{"compound": "α-cristobalite SiO2(101) slab with a surface concentration of 4.9 F atoms per nm²", "system": "ligand transfer F* + SiHCl(CH3)2 → Cl* + SiHF(CH3)2, which hands Cl to a top Si atom (originally bonded to 3 O and 1 F), lateral cell area of 1.63 nm²", "method": "r2SCAN+rVV10", "Cl-Si separation at the saddle point (bond formed in the reaction) [Å]": 2.34, "Si-F separation at the saddle point (bond formed in the reaction) [Å]": 1.95, "interatomic Si-Cl distance in the activated complex (bond cleaved by the reaction) [Å]": 2.52, "interatomic F-Si distance in the activated complex (bond cleaved by the reaction) [Å]": 1.73, "lower bound on the imaginary-mode wavenumber of the transition state [cm^-1]": 165}